Computed values

HSE06 on r2SCAN geometries predicts that an O atom (bonded to 3 In and 1 Zn; 3.17 Å from the defect) at interstitial H (charge -1; as a hydroxyl; nearest metals Zn at 2.3 Å, In at 2.4 Å, In at 2.5 Å, In at 3.0 Å and In at 3.2 Å) in amorphous In-Ga-Zn oxide (In:Ga:Zn = 3:1:1) (remark: such values missed their lab check; a learned potential made the glass; it may ionize in a larger cell; metals trap two of the electrons, and in HSE06 such forms are almost never as stable as charge +1; the sign means little, as η is near 1) has a C_Q (e²qQ/h) of ¹⁷O of -2.21 MHz.
HSE06 on r2SCAN geometries predicts that an O atom (bonded to 3 Ga; 3.20 Å from the defect) at interstitial H (charge -1; as H on metal; nearest metals Ga at 1.6 Å, Ga at 2.7 Å, Zn at 2.8 Å, Zn at 3.0 Å and Ga at 3.0 Å) in non-crystalline Ga-Zn oxide of metal composition Ga:Zn = 2:1 (remark: such values missed their lab check; a learned potential made the glass; usually not the lowest form at this charge; includes a lasting rearrangement of the glass) has a C_Q (e²qQ/h) of ¹⁷O of 6.24 MHz.
HSE06 on r2SCAN geometries predicts that an O atom (neighbours Ga at 1.86 Å (which has 5 O), Ga at 1.91 Å (5 O), Zn at 2.03 Å (4 O); 2.8 Å from the defect) at an O vacancy holding one H (charge +1; as H on metal; the missing O was bonded to 1 In, 1 Ga and 1 Zn; nearest metals In at 1.7 Å, Zn at 2.1 Å, Ga at 2.4 Å, In at 3.2 Å and In at 3.4 Å) in a-In–Ga–Zn–O with cation ratio In:Ga:Zn = 2:3:1 (remark: such values missed their lab check; a learned potential made the glass; includes a lasting rearrangement of the glass) has a C_Q (e²qQ/h) of ¹⁷O of 6.86 MHz and a η (EFG) of 0.35.
HSE06 on r2SCAN geometries gives an O atom (bonded to 1 In, 2 Ga and 1 Zn; 2.57 Å from the defect) at an O vacancy holding one H (charge +1; as H on metal; the missing O was bonded to 1 In, 2 Ga and 1 Zn; nearest metals Ga at 1.8 Å, Zn at 2.1 Å, Ga at 2.3 Å, In at 2.4 Å and Ga at 3.5 Å) in a-In–Ga–Zn–O with cation ratio In:Ga:Zn = 1:4:1 (remark: such values missed their lab check; a learned potential made the glass) a C_Q (e²qQ/h) of ¹⁷O of 1.71 MHz.